## amorphous In-Ga-Zn oxide (In:Ga:Zn = 1:1:2), O atom (neighbours Ga at 1.87 Å (which has 4 O), Zn at 1.95 Å (4 O), Zn at 2.06 Å (4 O), Zn at 2.31 Å (4 O); 2.41 Å from the defect) at interstitial H (charge 0; as H on metal; nearest metals Zn at 1.7 Å, In at 2.2 Å, Zn at 2.4 Å, Zn at 2.6 Å and Zn at 3.2 Å)
LAK on r2SCAN geometries results
remark: a learned potential made the glass; the structure isn't a minimum in HSE06; this form is never the stable one in HSE06
s contribution to the local spin moment in the PAW sphere: 0.006 electrons
p component of the local spin magnetization in the PAW sphere: 0.114 electrons

## amorphous In-Ga-Zn oxide (In:Ga:Zn = 2:1:1), O atom (neighbours Zn at 2.07 Å (which has 4 O), In at 2.10 Å (5 O), In at 2.11 Å (5 O), In at 2.40 Å (6 O); 3.09 Å from the defect) at an O vacancy (charge +1; the missing O was bonded to 3 In and 1 Zn; nearest metals In at 2.1 Å, Zn at 2.2 Å, In at 2.2 Å, In at 2.6 Å and Ga at 3.3 Å)
r²SCAN results
remark: a learned potential made the glass; it may ionize in a larger cell; this form is never the stable one in HSE06
s contribution to the local spin moment in the PAW sphere: 0.006 electrons
p component of the local spin magnetization in the PAW sphere: 0.038 electrons

## Ga-Zn-O in the amorphous phase (Ga:Zn at. ratio 1:5), Zn atom (neighbours O at 1.91, 1.96 and 1.99 Å; nearest metal Zn at 2.83 Å; 1.89 Å from the defect) at an O vacancy (charge +1; the missing O was bonded to 1 Ga and 2 Zn; nearest metals Ga at 1.7 Å, Zn at 1.9 Å, Zn at 2.3 Å, Zn at 3.3 Å and Zn at 3.6 Å)
HSE06 on r2SCAN geometries results
remark: a learned potential made the glass; the structure isn't a minimum in HSE06; this form is never the stable one in HSE06
s contribution to the local spin moment in the PAW sphere: 0.015 electrons
p component of the local spin magnetization in the PAW sphere: 0.024 electrons
d-orbital spin population in the atom's PAW sphere: 0.010 electrons

## amorphous In-Ga-Zn-O (In:Ga:Zn = 3:1:1), In atom (neighbours O at 2.12, 2.15, 2.15, 2.17 and 2.34 Å; nearest metal In at 3.13 Å; 2.12 Å from the defect) with the most spin in its sphere at an O vacancy (charge +1; the missing O was bonded to 3 In and 1 Zn; nearest metals In at 2.1 Å, In at 2.3 Å, Zn at 2.6 Å, In at 2.7 Å and Zn at 2.9 Å)
LAK on r2SCAN geometries results
remark: a learned potential made the glass; it may ionize in a larger cell; this form is never the stable one in HSE06
s contribution to the local spin moment in the PAW sphere: 0.050 electrons
p component of the local spin magnetization in the PAW sphere: 0.029 electrons
d-orbital spin population in the atom's PAW sphere: 0.006 electrons

## a-In$_{2}$O$_{3}$, In atom (neighbours O at 2.10, 2.14, 2.20, 2.21 and 2.32 Å; nearest metal In at 3.25 Å; 4.85 Å from the defect) at an O vacancy (charge +1; the missing O was bonded to 4 In; nearest metals In at 1.9 Å, In at 2.2 Å, In at 2.2 Å, In at 2.7 Å and In at 4.0 Å)
HSE06 on r2SCAN geometries results
remark: a learned potential made the glass; it may ionize in a larger cell; this form is never the stable one in HSE06
s contribution to the local spin moment in the PAW sphere: 0.003 electrons
p component of the local spin magnetization in the PAW sphere: 0.002 electrons
d-orbital spin population in the atom's PAW sphere: 0.001 electrons

## low-density amorphous structure of InGaZnO$_{4}$ at 5.24 grams per cubic centimetre, In atom (neighbours O at 2.03, 2.14 and 2.27 Å; H at 1.94 Å; nearest metal In at 2.99 Å; 1.79 Å from the defect) at an O vacancy holding one H (charge 0; as H on metal; the missing O was bonded to 2 In and 2 Zn; nearest metals In at 1.8 Å, In at 2.2 Å, Zn at 2.3 Å, Zn at 2.5 Å and Ga at 4.0 Å)
LAK on r2SCAN geometries results
remark: a learned potential made the glass; this form is never the stable one in HSE06
s contribution to the local spin moment in the PAW sphere: 0.029 electrons
p component of the local spin magnetization in the PAW sphere: 0.015 electrons
d-orbital spin population in the atom's PAW sphere: 0.004 electrons

## amorphous In-Ga-Zn oxide (In:Ga:Zn = 1:4:1), H atom (neighbours Zn at 1.77 Å (which has 5 O); nearest O at 2.33 and 2.33 Å; H at 2.25 Å) with the most spin in its sphere at an O vacancy holding two H (charge +1; as two H on metals; the missing O was bonded to 3 Ga and 1 Zn; nearest metals Ga at 1.8 Å, Ga at 2.0 Å, Ga at 2.4 Å, Zn at 2.5 Å and Ga at 3.5 Å)
LAK on r2SCAN geometries results
remark: a learned potential made the glass; the structure isn't a minimum in HSE06; this form is never the stable one in HSE06
s contribution to the local spin moment in the PAW sphere: 0.278 electrons

## In-Zn-O in the amorphous phase (In:Zn at. ratio 1:2), Zn atom (neighbours O at 1.94, 1.98, 2.00 and 2.05 Å; H at 1.77 Å; nearest metal Zn at 2.71 Å; 1.77 Å from the defect) at interstitial H (charge 0; as H on metal; nearest metals Zn at 1.8 Å, Zn at 1.8 Å, Zn at 1.9 Å, Zn at 2.8 Å and In at 3.2 Å)
HSE06 on r2SCAN geometries results
remark: a learned potential made the glass; this form is never the stable one in HSE06
s contribution to the local spin moment in the PAW sphere: -0.007 electrons
p component of the local spin magnetization in the PAW sphere: -0.001 electrons
d-orbital spin population in the atom's PAW sphere: 0.058 electrons

## amorphous In-Ga-Zn-O (In:Ga:Zn = 1:1:4), Zn atom (neighbours O at 1.92, 1.96 and 1.98 Å; nearest metal Zn at 2.74 Å; 1.99 Å from the defect) with the most spin in its sphere at an O vacancy (charge +1; the missing O was bonded to 4 Zn; nearest metals Zn at 2.0 Å, Zn at 2.1 Å, Zn at 2.2 Å, Zn at 3.2 Å and Zn at 3.3 Å)
r²SCAN results
remark: a learned potential made the glass; this form is never the stable one in HSE06
s contribution to the local spin moment in the PAW sphere: 0.051 electrons
p component of the local spin magnetization in the PAW sphere: 0.054 electrons
d-orbital spin population in the atom's PAW sphere: 0.003 electrons

## amorphous In-Ga-Zn oxide (In:Ga:Zn = 1:2:1), O atom (neighbours Ga at 1.81 Å (which has 4 O), In at 2.18 Å (5 O), In at 2.18 Å (6 O); 2.78 Å from the defect) at an O vacancy (charge +1; the missing O was bonded to 1 In, 1 Ga and 1 Zn; nearest metals In at 1.9 Å, Zn at 2.0 Å, Ga at 2.7 Å, Zn at 3.4 Å and Ga at 3.5 Å)
LAK on r2SCAN geometries results
remark: a learned potential made the glass; it may ionize in a larger cell; this form is never the stable one in HSE06
s contribution to the local spin moment in the PAW sphere: 0.005 electrons
p component of the local spin magnetization in the PAW sphere: 0.037 electrons

## amorphous In-Ga-Zn oxide (In:Ga:Zn = 2:1:2), Zn atom (neighbours O at 1.90, 2.03 and 2.06 Å; nearest metal Zn at 2.61 Å; 2.2 Å from the defect) at an O vacancy (charge +1; the missing O was bonded to 1 In, 1 Ga and 1 Zn; nearest metals In at 2.1 Å, Zn at 2.2 Å, Ga at 2.5 Å, Zn at 3.4 Å and Zn at 3.5 Å)
LAK on r2SCAN geometries results
remark: a learned potential made the glass; it may ionize in a larger cell; this form is never the stable one in HSE06
s contribution to the local spin moment in the PAW sphere: 0.033 electrons
p component of the local spin magnetization in the PAW sphere: 0.034 electrons
d-orbital spin population in the atom's PAW sphere: 0.009 electrons

## amorphous In-Ga oxide (In:Ga = 2:1), O atom (neighbours Ga at 1.86 Å (which has 4 O), In at 2.14 Å (5 O), In at 2.24 Å (7 O), In at 2.26 Å (4 O); 2.97 Å from the defect) at an O vacancy (charge +1; the missing O was bonded to 2 In and 1 Ga; nearest metals In at 1.8 Å, In at 2.1 Å, Ga at 2.6 Å, Ga at 3.2 Å and Ga at 3.4 Å)
HSE06 on r2SCAN geometries results
remark: a learned potential made the glass; this form is never the stable one in HSE06
s contribution to the local spin moment in the PAW sphere: 0.005 electrons
p component of the local spin magnetization in the PAW sphere: 0.036 electrons

## amorphous In-Ga-Zn-O (In:Ga:Zn = 4:2:3), O atom (neighbours In at 2.11 Å (which has 5 O), In at 2.11 Å (6 O), In at 2.14 Å (4 O); 2.98 Å from the defect) at an O vacancy (charge +1; the missing O was bonded to 3 In; nearest metals In at 1.9 Å, In at 2.2 Å, In at 2.3 Å, Ga at 3.0 Å and Zn at 3.1 Å)
LAK on r2SCAN geometries results
remark: a learned potential made the glass; it may ionize in a larger cell; this form is never the stable one in HSE06
s contribution to the local spin moment in the PAW sphere: 0.006 electrons
p component of the local spin magnetization in the PAW sphere: 0.053 electrons

## In-Zn-O in the amorphous phase (In:Zn at. ratio 2:1), O atom (neighbours Zn at 1.96 Å (which has 4 O), In at 2.08 Å (5 O), In at 2.11 Å (5 O); 2.92 Å from the defect) at an O vacancy (charge +1; the missing O was bonded to 3 In; nearest metals In at 1.5 Å, In at 1.9 Å, In at 3.4 Å, Zn at 3.5 Å and In at 3.5 Å)
LAK on r2SCAN geometries results
remark: a learned potential made the glass; it may ionize in a larger cell; this form is never the stable one in HSE06
s contribution to the local spin moment in the PAW sphere: 0.003 electrons
p component of the local spin magnetization in the PAW sphere: 0.037 electrons

## Ga-Zn-O in the amorphous phase (Ga:Zn at. ratio 1:1), Zn atom (neighbours O at 1.92, 1.93 and 2.00 Å; H at 1.67 Å; nearest metal Zn at 2.69 Å; 1.67 Å from the defect) at interstitial H (charge 0; as H on metal; nearest metals Zn at 1.7 Å, Zn at 1.9 Å, Ga at 3.1 Å, Zn at 3.4 Å and Ga at 3.6 Å)
HSE06 on r2SCAN geometries results
remark: a learned potential made the glass; the structure isn't a minimum in HSE06; this form is never the stable one in HSE06
s contribution to the local spin moment in the PAW sphere: 0.010 electrons
p component of the local spin magnetization in the PAW sphere: 0.036 electrons
d-orbital spin population in the atom's PAW sphere: 0.048 electrons

## In-Ga-O in the amorphous phase (In:Ga at. ratio 1:5), O atom (neighbours Ga at 1.78 Å (which has 3 O), Ga at 1.91 Å (4 O), Ga at 2.11 Å (5 O); 2.77 Å from the defect) at an O vacancy holding two H (charge +1; as H2; the missing O was bonded to 1 In and 2 Ga; nearest metals Ga at 1.9 Å, Ga at 2.2 Å, In at 2.4 Å, Ga at 3.3 Å and Ga at 3.6 Å)
r²SCAN results
remark: a learned potential made the glass; this form is never the stable one in HSE06
s contribution to the local spin moment in the PAW sphere: 0.002 electrons
p component of the local spin magnetization in the PAW sphere: 0.029 electrons

## In-Ga-O in the amorphous phase (In:Ga at. ratio 1:2), In atom (neighbours O at 2.11, 2.14 and 2.37 Å; nearest metal In at 3.15 Å; 2.69 Å from the defect) with the most spin in its sphere at an O vacancy holding one H (charge 0; as H on metal; the missing O was bonded to 2 In and 1 Ga; nearest metals Ga at 1.6 Å, In at 2.2 Å, In at 2.7 Å, Ga at 3.1 Å and Ga at 3.4 Å)
r²SCAN results
remark: a learned potential made the glass; this form is never the stable one in HSE06
s contribution to the local spin moment in the PAW sphere: 0.265 electrons
p component of the local spin magnetization in the PAW sphere: 0.050 electrons
d-orbital spin population in the atom's PAW sphere: -0.004 electrons

## a-Ga$_{2}$O$_{3}$, Ga atom (neighbours O at 1.80, 1.84, 1.87 and 1.88 Å; nearest metal Ga at 3.13 Å; 4.11 Å from the defect) at an O vacancy (charge +1; the missing O was bonded to 3 Ga; nearest metals Ga at 1.6 Å, Ga at 2.8 Å, Ga at 2.9 Å, Ga at 3.2 Å and Ga at 3.3 Å)
LAK on r2SCAN geometries results
remark: a learned potential made the glass; this form is never the stable one in HSE06
s contribution to the local spin moment in the PAW sphere: 0.007 electrons
p component of the local spin magnetization in the PAW sphere: 0.006 electrons
d-orbital spin population in the atom's PAW sphere: 0.001 electrons

## amorphous In-Ga-Zn oxide (In:Ga:Zn = 2:3:1), Ga atom (neighbours O at 1.81, 1.81 and 1.83 Å; nearest metal Ga at 3.12 Å; 1.88 Å from the defect) at an O vacancy holding one H (charge 0; as H on metal; the missing O was bonded to 1 In and 2 Ga; nearest metals Ga at 1.8 Å, Ga at 1.9 Å, In at 2.2 Å, Ga at 3.5 Å and Ga at 3.8 Å)
HSE06 on r2SCAN geometries results
remark: a learned potential made the glass; this form is never the stable one in HSE06
s contribution to the local spin moment in the PAW sphere: 0.020 electrons
p component of the local spin magnetization in the PAW sphere: 0.046 electrons
d-orbital spin population in the atom's PAW sphere: 0.012 electrons

## amorphous In-Ga-Zn-O (In:Ga:Zn = 1:3:2), O atom (neighbours Ga at 1.82 Å (which has 3 O), Ga at 1.93 Å (4 O), Zn at 2.11 Å (4 O); 1.92 Å from the defect) at an O vacancy (charge +1; the missing O was bonded to 3 Ga; nearest metals Ga at 1.7 Å, Ga at 1.8 Å, Ga at 1.9 Å, Zn at 3.5 Å and Zn at 3.5 Å)
HSE06 on r2SCAN geometries results
remark: a learned potential made the glass; this form is never the stable one in HSE06
s contribution to the local spin moment in the PAW sphere: 0.007 electrons
p component of the local spin magnetization in the PAW sphere: 0.077 electrons

## Ga-Zn-O in the amorphous phase (Ga:Zn at. ratio 2:1), O atom (neighbours Ga at 1.90 Å (which has 4 O), Ga at 1.91 Å (3 O), Ga at 1.94 Å (4 O); 2.68 Å from the defect) at an O vacancy holding one H (charge 0; as H on metal; the missing O was bonded to 2 Ga and 1 Zn; nearest metals Zn at 1.9 Å, Ga at 2.0 Å, Ga at 2.5 Å, Ga at 2.7 Å and Ga at 3.2 Å)
LAK on r2SCAN geometries results
remark: a learned potential made the glass; this form is never the stable one in HSE06
s contribution to the local spin moment in the PAW sphere: 0.008 electrons
p component of the local spin magnetization in the PAW sphere: 0.072 electrons

## amorphous In-Ga-Zn-O (In:Ga:Zn = 4:1:1), In atom (neighbours O at 2.03, 2.07, 2.11 and 2.13 Å; nearest metal Ga at 3.25 Å; 2.49 Å from the defect) at an O vacancy (charge +1; the missing O was bonded to 4 In; nearest metals In at 2.2 Å, In at 2.3 Å, In at 2.5 Å, In at 2.7 Å and Ga at 3.3 Å)
LAK on r2SCAN geometries results
remark: a learned potential made the glass; it may ionize in a larger cell; this form is never the stable one in HSE06
s contribution to the local spin moment in the PAW sphere: 0.004 electrons
p component of the local spin magnetization in the PAW sphere: -0.002 electrons
d-orbital spin population in the atom's PAW sphere: 0.000 electrons

## amorphous In-Ga-Zn-O (In:Ga:Zn = 1:3:6), Ga atom (neighbours O at 1.85, 1.88, 1.92 and 2.02 Å; H at 1.85 Å; nearest metal Zn at 2.86 Å; 1.85 Å from the defect) at an O vacancy holding one H (charge 0; as H on metal; the missing O was bonded to 1 In, 1 Ga and 2 Zn; nearest metals Zn at 1.7 Å, Zn at 1.9 Å, Ga at 2.2 Å, In at 2.3 Å and Zn at 2.8 Å)
HSE06 on r2SCAN geometries results
remark: a learned potential made the glass; it may ionize in a larger cell; this form is never the stable one in HSE06
s contribution to the local spin moment in the PAW sphere: 0.012 electrons
p component of the local spin magnetization in the PAW sphere: 0.019 electrons
d-orbital spin population in the atom's PAW sphere: 0.005 electrons

## amorphous In-Ga-Zn-O (In:Ga:Zn = 3:2:1), In atom (neighbours O at 2.13, 2.16, 2.16 and 2.26 Å; H at 2.32 Å; nearest metal In at 3.20 Å; 2.0 Å from the defect) at an O vacancy holding one H (charge 0; as H on metal; the missing O was bonded to 3 In; nearest metals In at 2.0 Å, In at 2.3 Å, In at 2.5 Å, In at 3.0 Å and In at 3.5 Å)
r²SCAN results
remark: a learned potential made the glass; it may ionize in a larger cell; this form is never the stable one in HSE06
s contribution to the local spin moment in the PAW sphere: 0.053 electrons
p component of the local spin magnetization in the PAW sphere: 0.028 electrons
d-orbital spin population in the atom's PAW sphere: 0.004 electrons

## Ga-Zn-O in the amorphous phase (Ga:Zn at. ratio 5:1), H atom (neighbours Ga at 2.02 Å (which has 4 O); nearest O at 1.88 and 2.27 Å) with the most spin in its sphere at interstitial H (charge 0; as H on metal; nearest metals Ga at 2.0 Å, Ga at 2.4 Å, Ga at 2.9 Å, Ga at 3.0 Å and Ga at 3.0 Å)
r²SCAN results
remark: a learned potential made the glass; this form is never the stable one in HSE06
s contribution to the local spin moment in the PAW sphere: 0.296 electrons

## In-Zn-O in the amorphous phase (In:Zn at. ratio 1:1), In atom (neighbours O at 2.15, 2.19, 2.21, 2.22, 2.36 and 2.40 Å; nearest metal In at 3.22 Å; 3.24 Å from the defect) at interstitial H (charge 0; as H on metal; nearest metals Zn at 1.7 Å, Zn at 1.9 Å, Zn at 2.5 Å, Zn at 3.1 Å and Zn at 3.1 Å)
r²SCAN results
remark: a learned potential made the glass; the structure isn't a minimum in HSE06; this form is never the stable one in HSE06
s contribution to the local spin moment in the PAW sphere: -0.001 electrons
p component of the local spin magnetization in the PAW sphere: -0.001 electrons
d-orbital spin population in the atom's PAW sphere: 0.000 electrons

## In-Zn-O in the amorphous phase (In:Zn at. ratio 5:1), O atom (neighbours Zn at 2.05 Å (which has 5 O), In at 2.17 Å (4 O), In at 2.22 Å (4 O), In at 2.23 Å (5 O); 1.99 Å from the defect) at an O vacancy (charge +1; the missing O was bonded to 2 In and 1 Zn; nearest metals In at 1.6 Å, Zn at 2.1 Å, In at 2.5 Å, In at 2.6 Å and Zn at 2.7 Å)
HSE06 on r2SCAN geometries results
remark: a learned potential made the glass; it may ionize in a larger cell; this form is never the stable one in HSE06
s contribution to the local spin moment in the PAW sphere: 0.011 electrons
p component of the local spin magnetization in the PAW sphere: 0.081 electrons

## In-Ga-O in the amorphous phase (In:Ga at. ratio 1:1), O atom (neighbours Ga at 1.93 Å (which has 5 O), In at 2.04 Å (5 O), In at 2.05 Å (5 O); 2.11 Å from the defect) at an O vacancy (charge +1; the missing O was bonded to 3 In; nearest metals In at 2.0 Å, In at 2.1 Å, In at 2.5 Å, Ga at 3.4 Å and In at 3.4 Å)
HSE06 on r2SCAN geometries results
remark: a learned potential made the glass; this form is never the stable one in HSE06
s contribution to the local spin moment in the PAW sphere: 0.005 electrons
p component of the local spin magnetization in the PAW sphere: 0.039 electrons

## amorphous Ga-Zn oxide (Ga:Zn = 1:2), O atom (neighbours Ga at 1.85 Å (which has 3 O), Ga at 1.88 Å (4 O), Zn at 2.01 Å (4 O); 2.07 Å from the defect) at an O vacancy (charge +1; the missing O was bonded to 1 Ga and 3 Zn; nearest metals Ga at 1.6 Å, Zn at 2.3 Å, Zn at 2.4 Å, Zn at 2.5 Å and Ga at 3.5 Å)
LAK on r2SCAN geometries results
remark: a learned potential made the glass; this form is never the stable one in HSE06
s contribution to the local spin moment in the PAW sphere: 0.003 electrons
p component of the local spin magnetization in the PAW sphere: 0.047 electrons